{"formula": "adsorbed S atom (S_ad) on free-standing monolayer 1T-PtSe2", "xc": "HSE06", "remark": "such sites, shapes and spins missed their lab check", "Bader (QTAIM) charge of the S atom, q = -1 [e]": -0.49}